Calculated properties

a free-standing (010) film of 4 cation layers cut from polar orthorhombic (Pca21) HfO2 (polar axis c, with 2 H2O taken up on each face per 26 Å² cell) was studied in PBEsol on r²SCAN+rVV10 geometries (remark: not checked against measurements; sensitive to the arrangement of H), where its absolute electrostatic potential energy difference between the vacuum regions on either side of the slab equals 0.00 eV.

Within r²SCAN+rVV10, the reaction SiH2Cl2(g) → SiHCl2* + H* (dissociative adsorption) at two neighbouring rebonded atoms at a step's foot (bare Ge and bare Ge) on otherwise H-terminated Si(001)-(2×1) with rebonded SB steps (A = 4.73 nm² per surface cell) (remark: not checked against measurements) is found to have an adsorption energy before reaction (negative if bound) of -0.35 eV and an energy of the product relative to the separated reactants of -2.14 eV.

Within r²SCAN + Landauer transport, the (211) twin boundary in θ-CuAl2 (remark: this method missed its lab check on pure metals' clean boundaries; may include another fault beside the boundary) is found to have a resistance–area product (RA) of 0.915 fΩ m², an average probability of electron reflection of 46.5 % and an areal Landauer conductance of 0.5085 ×10¹⁵ S/m².

rutile TiO2 with 1 Ga for Ti and 1 interstitial Li in 8 formula units (lowest arrangement found, stress-free, space group P-1, the ideal rutile cell's axes a ≤ b, single domain at 0 K and fixed strain) was studied in DFT (LDA) (remark: the same calculation in r2SCAN+rVV10 missed its lab check; functionals disagree over twofold along one direction; undoped rutile TiO2 comes out much too soft), where its min. principal dielectric constant (static) equals 82.6, its middle eigenvalue of ε_static equals 102 and its largest eigenvalue of the static dielectric tensor equals 133.

The band of the O-H stretch of hydrogen-bonded OH bonded to Si (one mode per cell) at the reacting site after the step O-H* + InMe3 → O-InMe2* + CH4 on α-cristobalite SiO2(101) with 4.9 single silanols per nm² (1.6 nm² cell) was studied in rev-vdW-DF2 (remark: such values missed their lab check in r2SCAN+rVV10; the product may have lower forms), where its harmonic vibrational frequency equals 3305 cm⁻¹.

An O atom (bonded to Mo) of intact adsorbed MoO2Cl2 on Ru(0001) with a quarter monolayer of atomic oxygen adsorbed at hcp hollows in a (2×2) arrangement (θ = 0.99 nm⁻²) was studied in PBEsol ΔSCF on r²SCAN+rVV10 geometries (remark: not checked against measurements; at best metastable, as a reacted form is lower), where its O 1s core-level shift (CLS) from O bound to Mo in gas-phase MoO₂Cl₂ after conversion to the vacuum scale by adding the adsorbate-free surface's work function equals -3.18 eV.

Within DFT (LDA), P42/nmc tetragonal HfO₂ containing 6.25% titanium on the metal sites (-2% biaxial strain relative to the polar phase's (001) plane, lowest-energy orientation for this phase, one Hf₃₀Ti₂O₆₄ SQS cell) (remark: the same calculation in r2SCAN+rVV10 missed its lab check; the tetragonal cell is distorted, and is tetragonal only on average) is found to have an orientationally averaged static dielectric constant, clamped cell of 30.9, a static dielectric constant ε33 along the film normal (fixed strain, 4-fold axis along the normal) of 19.6, a minimum principal value of the static relative permittivity tensor at fixed strain of 19.4, an intermediate principal static dielectric constant at constant strain of 31.3 and a highest principal static relative permittivity at constant strain of 41.9.

The reaction C4H9S* → C4H9* + S* at a full inhibitor layer of butanethiol (bound by BuSH → C4H9S* + ½ H2; 6.1 per nm²) on clean Co(0001) (A = 1.47 nm² per cell) was studied in transition-state theory on rev-vdW-DF2//r²SCAN+rVV10 (remark: r2SCAN+rVV10 missed its lab check on layers' densities and losses; other bonds change too), where its Arrhenius Ea,fwd at 250 °C equals 0.89 eV, its 250 °C rate constant in the forward direction, as log10(k/s⁻¹) equals 4.6 and its lg(rf / s⁻¹) per site, reverse reaction excluded, T = 250 °C equals 4.6.

The reaction Si-CH3 + H2 → Si-H + CH4 of one molecule with one Si-CH3 bond in hydrogenated amorphous SiCN with 39 atomic percent hydrogen (simulated as Si₃₆N₂₂C₂₈H₅₄) (at one 1.88 Å bond picked as typical, with the attacked Si bonded to 4 C, and the leaving C to 3 H and 1 Si at angles of 107°, 113° and 115° to the bond, with the molecule beside it, before it reacts) was studied in r²SCAN+rVV10 (remark: the glass is a bond-switching model), where its leaving-group distance d(Si–C_lg) at the attacked Si equals 1.88 Å, its Si(attacked)–H(attacking, from the molecule) distance equals 5.13 Å, its H–H separation between the attacking and transferring atoms of the molecule equals 0.75 Å and its C(leaving)–H(transferred) distance equals 3.98 Å.

polar orthorhombic (Pca21) ZrO2 (stress-free) was studied in G0W0@r²SCAN on r²SCAN+rVV10 geometries, where its computed band gap equals 5.76 eV.

Within DFT-PBEsol, Al-doped antipolar orthorhombic Pbca Hf₀.₅Zr₀.₅O₂ with 6.25% Al on the cation sites and 1.56% charge-compensating O vacancies on the O sites (0% biaxial strain relative to the polar phase's (001) plane, lowest-energy orientation for this phase, one Hf₁₅Zr₁₅Al₂O₆₃ SQS cell) (remark: not checked against measurements) is found to have an energy difference from the polar Pca2_1 film, E − E_film(Pca2_1) of 1.6 meV per formula unit.

amorphous indium zinc oxide (In:Zn = 1:1 in atomic ratio) with interstitial hydrogen (charge state -1, H bonded to two In atoms (1.82 and 2.04 Å), closest O 2.37 Å away from H) was studied in DFT-r2SCAN (remark: a learned potential made the glass; this method's wavenumbers just missed their lab check), where its frequency of the highest harmonic H mode equals 1528 cm⁻¹ and its Bader charge on H equals -0.44 e.

Interstitial Ar in alpha-Si3N4 (P31c) was studied in DFT-HSE06 (remark: the carriers may be the host's own; a lower state may be missing; a charge may not be stable; the host's gap may be too narrow; this method missed its lab check), where its charge-state transition level (0/2−) referenced to the VBM equals 5.55 eV and its charge-state transition level (0/2−) under the CBM equals 0.58 eV.

Within LAK on r²SCAN geometries, Si (Fd-3m) with Bi on 1.56% of the Si sites (7.7×10²⁰ cm⁻³) (periodic array of neutral dopants, at the undoped r2SCAN lattice, no spin-orbit coupling) (remark: not checked against measurements) is found to have an impurity scattering potential for electrons (rms matrix element times cell volume) at q = 0.58 Å⁻¹ and 0.04 eV from the conduction band edge of 47 eV Å³.

A Zn atom (neighbours O at 1.88, 1.94, 2.05 and 2.06 Å; nearest metal Zn at 2.91 Å; 4.56 Å from the defect) at an O vacancy (charge +1; the missing O was bonded to 1 In and 2 Ga; nearest metals Ga at 1.7 Å, In at 2.2 Å, Ga at 2.5 Å, Zn at 3.0 Å and Ga at 3.5 Å) in amorphous InGaZnO4 of low density (5.53 g/cm³) was studied in DFT-r2SCAN (remark: a learned potential made the glass; it may ionize in a larger cell; this form is never the stable one in HSE06), where its s-channel spin population in the atom's projector augmented-wave sphere equals 0.005 electrons, its α minus β p-electron population in the atom's PAW sphere equals 0.004 electrons and its d spin density integrated over the atom's PAW sphere equals 0.000 electrons.

Within r²SCAN+rVV10, tetragonal (P42/nmc) Hf₀.₅Zr₀.₅O₂:Ca with Ca at a cation-site fraction of 6.25% and compensating V_O at an O-site fraction of 3.12% (-2% biaxial strain relative to the polar phase's (001) plane, lowest-energy orientation for this phase, one Hf₁₅Zr₁₅Ca₂O₆₂ SQS cell) (remark: not checked against measurements; the tetragonal cell is distorted, and is tetragonal only on average) is found to have a minimum pseudocubic lattice parameter of 4.944 Å, a bpc (apc ≤ bpc ≤ cpc) of 5.152 Å and a maximum pseudocubic lattice parameter of 5.191 Å.

perovskite BaZrO3 with 2 Ca for Ba in 8 formula units (one quasi-random cell, stress-free, space group Pmm2) was studied in HSE06 on r²SCAN+rVV10 geometries (remark: not checked against measurements), where its computed band gap equals 4.95 eV.

the gas-phase reaction GaBr3(PMe3) → GaBr3 + PMe3 was studied in a collision-limit estimate on ωB97M-V//PBE0-D3(BJ) (remark: not checked against measurements), where its log10 of the upper-bound first-order rate constant (s⁻¹) in the high-pressure limit at 200 °C equals 2.8, its log10 of the upper-bound first-order rate constant (s⁻¹) in the high-pressure limit at 300 °C equals 5.6 and its log10 of the upper-bound first-order rate constant (s⁻¹) in the high-pressure limit at 400 °C equals 7.5.

Within PBEsol (partly with r²SCAN force constants) + T-matrix and Boltzmann transport, a C-for-Al substitution (CAl) in alpha-aluminum oxide (R-3c, rhombohedral) (q = 0, 1 unpaired e⁻, off-site C, n_def = 1 × 10²⁰ cm⁻³, isotropic average) (remark: the same calculation in r2SCAN missed its lab check; leaves out scattering by the defect's spin or reorientation) is found to have a κ_lat at 300 K with boundary scattering (L = 20 nm) of 10.7 W m-1 K-1, a κ_lat at 300 K with boundary scattering (L = 100 nm) of 17.4 W m-1 K-1 and a κ_lat at 300 K with boundary scattering (L = 1000 nm) of 25.7 W m-1 K-1.

Within LAK on r²SCAN geometries, GaAs (F-43m) with 6.25% of the As atoms replaced by Te (1.4×10²¹ cm⁻³) (neutral dopants in a periodic supercell, undoped r2SCAN lattice parameters, without SOC) (remark: not checked against measurements) is found to have a number of free electrons per dopant atom of 1.

a short-circuited Pt(111)/wurtzite Al₀.₆₇Sc₀.₃₃N(0001)/Pt(111) capacitor (8 cation planes thick, ordered alloy with zigzag chains of the rarer cation, fcc Pt strained to fit the film, abrupt single-domain model, with Si in place of all the outermost cations at its top interface) was studied in PBEsol on r²SCAN+rVV10 geometries (remark: not checked against measurements; an electrode reconstructed; such voltages were far off in lab checks, mostly with the wrong sign), where its built-in voltage (ΦBn,top − ΦBn,bottom)/q at D = 0 equals 0.17 V.

Within DFT-HSE06, a Gd-for-W substitution (GdW) in tungstenite (tungsten disulfide) (P6₃/mmc, hexagonal) (remark: the carriers may be the host's own; not converged with the cell's size; not checked against measurements; 4f levels left out) is found to have a charge-state transition level (−/2−) referenced to the VBM of 0.93 eV and a charge-state transition level (−/2−) under the CBM of 0.66 eV.

hexagonal GaN (layered, sheets fixed flat) with an average Sc cation-site occupancy of 41.7% and the dopants limited to every second layer perpendicular to c (relaxed lattice, Ga₂₈Sc₂₀N₄₈ simulation cell) was studied in r²SCAN+rVV10, where its effective CN of Sc equals 4.6, its average bond length lav of Sc equals 2.096 Å, its effective CN of Ga equals 4.5, its average bond length lav of Ga equals 2.061 Å, its effective CN of N equals 4.5 and its average bond length lav of N equals 2.074 Å.

Within HSE06-D3//r²SCAN+rVV10, HNMe2 adsorbed on a free monolayer of h-BN (coverage 0.74 per nm², intact) (remark: not checked against measurements) is found to have an E_ads (negative for stable adsorption) of -0.32 eV.

Within r²SCAN-D4/SMD//B3LYP-D4, neutral aqueous hydrolysis of Si(OH)₃–NHSi(CH₃)₃ (a cluster mimicking SiCN) at the Si–N bond (3 additional explicit water molecules, pure water, associative mechanism) (remark: this method missed its lab check; ωB97M-V's Si-N barriers are far below those from measured etch rates) is found to have an overall free-energy barrier ΔG‡ (25 °C, largest climb from the reactants or any earlier minimum) of 68.0 kJ mol⁻¹ and a log10 of the Eyring rate constant per bond (s⁻¹) in pure water at 25 °C of 0.9.

Within r²SCAN + a Boltzmann-Landauer line model, a polycrystalline fluorite NiSi2 interconnect line with a 0.5 nm nonconducting liner (trench twice as deep as wide, 295 K, diffuse walls, grains as long as the conductor is wide) (remark: not checked against measurements; some of the line model's inputs missed their lab checks; the grain boundaries' resistance may not be converged) is found to have a resistance per unit length for a 8 nm wide trench of 7600 Ω/μm, a resistance per unit length for a 10 nm wide trench of 3810 Ω/μm, a resistance per unit length for a 15 nm wide trench of 1140 Ω/μm, a resistance per unit length for a 20 nm wide trench of 501 Ω/μm and a resistance per unit length for a 50 nm wide trench of 44.1 Ω/μm.

Within optB88-vdW//rev-vdW-DF2, Al(CH₃CH(CH₂)CH₃)F* on Al/Ni-terminated NiAl(110) (remark: the same calculation in rev-vdW-DF2 missed its lab check) is found to have a ΔEf [Al(s), CH₄(g), HF(g), H₂(g) reference] of -0.53 eV.

Within PBE0-D3(BJ)//ωB97X-D3(BJ), the C₂H₃F + F⁻ channel of DEA to gaseous CHF₂CH₂ (parent molecule: 2,2-difluoroethyl radical) (remark: not checked against measurements) is found to have a thermochemical reaction threshold ΔE(0 K) of -0.85 eV.

A Sn-for-Ga substitution paired with a C-for-O substitution (SnGa–CO) in β-gallium(III) oxide (charge +1, at a 3-fold site of O and a 6-fold site of Ga, Cs symmetry, local vibrational mode: the only one, mainly a stretch of Sn-C) was studied in PBEsol at r²SCAN's lattice (remark: its lab check passed, but had no case like this; may lie within the host's longitudinal optical band), where its harmonic frequency equals 815 cm⁻¹.

Within LAK ΔSCF on r²SCAN geometries, a Ti atom (bonded to 1 H at 1.92 Å and 5 N at 1.99 to 2.16 Å; bonded to the added H; 2.1 Å into the electrode from the electrode's outer plane) at interstitial H (2.7 Å into the electrode from the electrode's outer plane) in a stack of monoclinic HfO₂(010) sandwiched between TiN(001) electrodes with an excess of 3.7 O atoms/nm² (remark: atoms' shifts narrowly missed their lab check; one small model of the interface) is found to have a change in the same atom's Ti 2p binding energy on introducing the defect of -0.22 eV.

Ce-doped antipolar orthorhombic Pbca Hf₀.₂₅Zr₀.₇₅O₂ with 3.12% of the cation sites occupied by Ce (no applied stress, one SQS realization with cell contents Zr₂₄Hf₇CeO₆₄) was studied in r²SCAN+rVV10, where its minimum pseudocubic lattice parameter equals 5.038 Å, its bpc (apc ≤ bpc ≤ cpc) equals 5.088 Å and its maximum pseudocubic lattice parameter equals 5.260 Å.

Within PBE0-D3(BJ)//ωB97X-D3(BJ), the dissociative (e,2e) ionization of gas-phase W(C₆H₆)₂ to C₆H₆⁺ and neutral W(C₆H₆) (remark: not checked against measurements; a ground state's spin is unsure) is found to have a thermochemical reaction threshold ΔE(0 K) of 13.14 eV.